Computed values

Task: estimate the harmonic transition-state theory on optB88-vdW//rev-vdW-DF2 result for the surface reaction of acac ligands with adsorbed NH₃ to adsorbed Hacac and NH₂ on Ru(0001) (Hacac: acetylacetone (enol), acac: acetylacetonate) (remark: the same calculation in rev-vdW-DF2 missed its lab check on barriers).
Answer: log10 of the backward rate constant in s⁻¹ (300 °C, per site at unit coverages) 7.9

Q: What does harmonic transition-state theory on RPBE//rev-vdW-DF2 give for splitting of chemisorbed HCl into chlorine and hydrogen adatoms on Mo(110) pre-covered by chlorine at 8.9 atoms/nm² (slab area 1.12 × 10⁻¹⁴ cm² per cell) (remark: the layer rearranges into a higher form than its reference, and a lower one may exist; the barrier may be too high, as the path starts above the reactants' lowest state)?
A: The log10 of the backward rate constant in s⁻¹ (300 °C, per site at unit coverages) is 5.5.

Task: estimate the harmonic transition-state theory on optB88-vdW//rev-vdW-DF2 result for the decomposition of the SiO adsorbate to O and Si adatoms on silicon-terminated tetragonal WSi₂(112) (remark: the same calculation in rev-vdW-DF2 missed its lab check on barriers; the surface itself rearranges).
Answer: log10 of the backward rate constant in s⁻¹ (300 °C, per site at unit coverages) 9.5

Task: estimate the harmonic transition-state theory on r²SCAN+rVV10//rev-vdW-DF2 result for the elementary step Mo(C₆H₆)(NH₃)* → Mo(C₆H₆)* + NH₃* on the Mo/N termination of β-Mo₂N(001) (remark: the same calculation in rev-vdW-DF2 missed its lab check on barriers; the program warned about an electronic state).
Answer: log10 of the backward rate constant in s⁻¹ (300 °C, per site at unit coverages) 6.0

Task: estimate the harmonic transition-state theory on RPBE//rev-vdW-DF2 result for the elementary step SiBr₃I* → SiBr₃* + I* on Si-terminated MoSi₂(101̄1) (hexagonal phase) (remark: the surface itself rearranges).
Answer: log10 of the backward rate constant in s⁻¹ (300 °C, per site at unit coverages) 4.4 and log10 of the reaction probability per collision from the gas (300 °C) -11.6

Task: estimate the harmonic transition-state theory on optB88-vdW//rev-vdW-DF2 result for the elementary step SiH₂F* + * → SiHF* + H* on Ir(211) (remark: the same calculation in rev-vdW-DF2 missed its lab check on barriers; the saddle is mainly another motion than the bond's breaking).
Answer: log10 of the backward rate constant in s⁻¹ (300 °C, per site at unit coverages) 0.5

Task: estimate the harmonic transition-state theory on optB88-vdW//rev-vdW-DF2 result for H₂(a) → 2 H(a) over Rh(111) predosed with H to 7.9 atoms/nm² (slab area 1.01 × 10⁻¹⁴ cm² per cell) (remark: the same calculation in rev-vdW-DF2 missed its lab check on clean surfaces' barriers).
Answer: log10 of the backward rate constant in s⁻¹ (300 °C, per site at unit coverages) 9.2 and log10 of the reaction probability per collision from the gas (300 °C, if the layer doesn't block it) 0.0

Q: What does harmonic transition-state theory on RPBE//rev-vdW-DF2 give for SiF₃I_ads → SiF₃_ads + I_ads on silicon-terminated Mo₃Si(110)?
A: The log10 of the backward rate constant in s⁻¹ (300 °C, per site at unit coverages) is 1.5 and the log10 of the reaction probability per collision from the gas (300 °C) is -8.1.

Q: What does harmonic transition-state theory on RPBE//rev-vdW-DF2 give for the reaction CH3N(CH3)CH2C(CH3)O* + O* → CH3N(CH3)CH2C(CH2)O* + OH* on Cu(111)?
A: The log10 of the backward rate constant in s⁻¹ (300 °C, per site at unit coverages) is 11.2.

Task: estimate the harmonic transition-state theory on r²SCAN+rVV10//rev-vdW-DF2 result for the surface step HCl* + O* → OH* + Cl* over Al-terminated Al₃Ti(110) (remark: the same calculation in rev-vdW-DF2 missed its lab check on barriers; no saddle was found on the path).
Answer: log10 of the backward rate constant in s⁻¹ (300 °C, per site at unit coverages) 8.9

Task: estimate the harmonic transition-state theory on RPBE//rev-vdW-DF2 result for the surface reaction SiH₂I₂* → SiHI₂* + H* on the Si-terminated PtSi(011) surface (axes b < a < c) (remark: the barrier may be too low, as DFT didn't follow the whole path).
Answer: log10 of the backward rate constant in s⁻¹ (300 °C, per site at unit coverages) -3.7 and log10 of the reaction probability per collision from the gas (300 °C) -10.6

Q: What does harmonic transition-state theory on rev-vdW-DF2 give for SiH₂SiH₂_ads → 2 SiH₂_ads on IrSi(011) (Si-term., b < a < c) (remark: this method missed its lab check on barriers)?
A: The log10 of the backward rate constant in s⁻¹ (300 °C, per site at unit coverages) is 0.8.

Q: What does harmonic transition-state theory on rev-vdW-DF2 give for the reaction Co(tmeda)Cl2* + AlI2* → Co(tmeda)Cl* + AlClI2* on Al/Co-terminated CoAl(110) (tmeda: tetramethylethylenediamine) (remark: this method missed its lab check on barriers; an adsorbate has partly split; the barrier may be far too high, as the path may not begin at the reactant's lowest pose; further bonds break past the saddle)?
A: The log10 of the backward rate constant in s⁻¹ (300 °C, per site at unit coverages) is -6.0.

Task: estimate the harmonic transition-state theory on optB88-vdW//rev-vdW-DF2 result for the surface reaction SiH₂Cl₂(ads) → SiH₂Cl(ads) + Cl(ads) on ScSi(010) with mixed Sc/Si termination (c < a < b) (remark: the same calculation in rev-vdW-DF2 missed its lab check on barriers; the program warned about an electronic state; it probably has a faster way to split; no saddle was found on the path).
Answer: log10 of the backward rate constant in s⁻¹ (300 °C, per site at unit coverages) 5.6

Task: estimate the harmonic transition-state theory on r²SCAN+rVV10//rev-vdW-DF2 result for the elementary step SiHI₂* → SiI₂* + H* at the Co/Si-terminated (110) surface of CoSi₂ (remark: the same calculation in rev-vdW-DF2 missed its lab check on barriers; an adsorbate has partly split).
Answer: log10 of the backward rate constant in s⁻¹ (300 °C, per site at unit coverages) 10.4

Q: What does harmonic transition-state theory on RPBE//rev-vdW-DF2 give for the reaction Al(CH3CH(CH2)CH3)2(Me-amd)* → Al(CH3CH(CH2)CH3)2* + Me-amd* on Al/Sc-terminated Al3Sc(111) (Me-amd: N,N'-dimethylacetamidinate)?
A: The log10 of the backward rate constant in s⁻¹ (300 °C, per site at unit coverages) is 6.8 and the log10 of the reaction probability per collision from the gas (300 °C) is -16.7.

Q: What does harmonic transition-state theory on RPBE//rev-vdW-DF2 give for the reaction SiIOC(CH3)(CHC(CH3)(O))* → SiOC(CH3)(CHC(CH3)(O))* + I* on Co/Si-terminated CoSi(100)?
A: The log10 of the backward rate constant in s⁻¹ (300 °C, per site at unit coverages) is 7.9.

Task: estimate the harmonic transition-state theory on r²SCAN+rVV10//rev-vdW-DF2 result for CH₃CH(CH₂)CH₃ ligand transfer from adsorbed Ti(CH₃CH(CH₂)CH₃)Cl₃ to the Al-terminated γ-TiAl(110) surface to leave adsorbed TiCl₃ (remark: the same calculation in rev-vdW-DF2 missed its lab check on barriers; the energy of spin polarization is rev-vdW-DF2's; the slab's lower magnetic state isn't used).
Answer: log10 of the backward rate constant in s⁻¹ (300 °C, per site at unit coverages) 10.5

Task: estimate the harmonic transition-state theory on rev-vdW-DF2 result for the ring-opening step cyclo[CCCHCHCH]* → CHCHCHCC* on the Si-terminated NbSi₂(101̄2) surface (remark: this method missed its lab check on barriers).
Answer: log10 of the backward rate constant in s⁻¹ (300 °C) -2.7

Q: What does harmonic transition-state theory on RPBE//rev-vdW-DF2 give for SiF₃CH₃* decomposition to CH₃* + SiF₃* on an Ni-terminated δ-Ni₂Si(100) slab with axes labelled so that b < a < c?
A: The log10 of the backward rate constant in s⁻¹ (300 °C, per site at unit coverages) is 4.3 and the log10 of the reaction probability per collision from the gas (300 °C) is -14.7.

Task: estimate the harmonic transition-state theory on optB88-vdW//rev-vdW-DF2 result for the surface step TiBr₄* + SiH₃* → TiBr₃* + SiH₃Br* on the silicon-terminated (111) face of C54 TiSi₂ (remark: the same calculation in rev-vdW-DF2 missed its lab check on barriers; a pose with a barely broken bond is lower).
Answer: log10 of the backward rate constant in s⁻¹ (300 °C, per site at unit coverages) 8.5

Task: estimate the harmonic transition-state theory on RPBE//rev-vdW-DF2 result for the reaction Al(CH3)2(Cp)* → Al(CH3)(Cp)* + CH3* on Al/Ni-terminated NiAl(110).
Answer: log10 of the backward rate constant in s⁻¹ (300 °C, per site at unit coverages) 11.0 and log10 of the reaction probability per collision from the gas (300 °C) -10.7

Q: What does harmonic transition-state theory on RPBE//rev-vdW-DF2 give for the reaction SiH2Cl2* → SiH2Cl* + Cl* on Ni/Si-terminated NiSi(111) precovered with 1.9 acac per nm² (1.54 nm² cell, acac: acetylacetonate)?
A: The log10 of the backward rate constant in s⁻¹ (300 °C, per site at unit coverages) is 1.7 and the log10 of the reaction probability per collision from the gas (300 °C, if the layer doesn't block it) is -11.0.

Task: estimate the harmonic transition-state theory on r²SCAN+rVV10//rev-vdW-DF2 result for the reaction Si2H6* → SiH3SiH2* + H* on Si-terminated TaSi2(10-12) (remark: the same calculation in rev-vdW-DF2 missed its lab check on barriers; it probably has a faster way to split; the saddle is mainly another motion than the bond's breaking; further bonds break past the saddle).
Answer: log10 of the backward rate constant in s⁻¹ (300 °C, per site at unit coverages) 6.9 and log10 of the reaction probability per collision from the gas (300 °C) 0.0